r2SCAN with HSE06 band edges predicts that Al on an InAs(100) substrate (remark: this method failed a lab check: a barrier's change between two contacts on one III–V crystal; this method failed a lab check: a barrier's change between two nitrides or other such compounds on Si or Ge) has an electron barrier height of -0.47 eV and a hole barrier height of 0.72 eV. Measurements on Al on InAs find a Schottky barrier for holes of 0.38 eV ((110) face, 80 K, p-type, atomically clean or etched surface).